compound  theory  remark  energy barrier for iridium-vacancy migration parallel to [310] [eV]  energy barrier for iridium-vacancy migration parallel to [1̄30] [eV]
Ir self-diffusion along the Σ5 (001) twist grain boundary in fcc Ir  PBEsol  the same calculation in r2SCAN missed its lab check  1.02  1.02